Computed values

Calculations on CoPtNi2 in P4/mmm with optB88-vdW yield an average volume per atom of 12.2 Å³/atom.